{"formula": "ordered Na₀.₅Li₁.₅ZnCl₄", "sg": "#1", "xc": "r²SCAN+rVV10, for one domain at 0 K", "abs(d_33) [pC/N]": 32.1}
{"formula": "ordered Rb₀.₇₅Na₀.₂₅F", "sg": "#166", "xc": "r²SCAN", "calculated direct gap E_g^dir [eV]": 6.45}
{"formula": "ordered SrMg₁.₅Cd₀.₅As₂", "sg": "#8", "xc": "r²SCAN+rVV10", "D_calc [g/cm³]": 4.40, "signed distance to the hull of all other phases (positive above) [meV atom⁻¹]": -4, "energy of cohesion [eV atom⁻¹]": 3.36}
{"formula": "Be₇NbO₉F", "sg": "#3", "xc": "DFT-LDA", "D_calc [g/cm³]": 3.76}